{"compound": "ScMnFe4", "space_group": "F-43m", "system": "Al substituting for Fe, 1 in 16", "method": "LDA", "DOS near E_F (about ±0.4 eV) [states/eV per atom]": 1.269, "spin polarization near the Fermi level [%]": 8.56, "total spin magnetic moment of the cell [μB]": 36.97, "maximum local spin moment [μB]": 3.273}
{"compound": "LaAu3Ge", "space_group": "P1", "system": "Sb substituting for Ge, 1 in 7", "method": "r²SCAN", "remark": "doubtful: it includes the strain energy of another functional's geometry", "substitution energy [eV]": 0.12}
{"compound": "RhCu4Al5", "space_group": "P4/m", "system": "(110) surface plane, 13.9 Å slab", "method": "MACE-MPA-0 (machine-learned potential)", "surface energy γ [J/m2]": 1.39}
{"compound": "Mo6Ag", "space_group": "Fmmm", "system": "(010) surface plane, 6.6 Å slab", "method": "BEEF-vdW", "electron work function [eV]": 4.86}
{"compound": "SrCa5O6", "space_group": "C2/m", "method": "SevenNet-l3i5+D3(BJ) (machine-learned potential)", "B_0 [GPa]": 105}
{"compound": "VMoCu10", "space_group": "C2/m", "method": "vdW-DF-C09", "remark": "doubtful: it includes the strain energy of another functional's geometry", "excess enthalpy over a mechanical mixture of Cmmm VCu5 and Cmmm MoCu5 [meV atom⁻¹]": 17.19}
{"compound": "Ti2Fe2IrRhAl2", "space_group": "P-4m2", "method": "HSE06", "calculated width of the largest electronic gap close to E_F [eV]": 1.300, "calculated energy separation between the highest filled and lowest empty states [eV]": 1.300}
{"compound": "YSeF", "space_group": "P4/nmm", "method": "EV93", "calculated band gap [eV]": 1.27}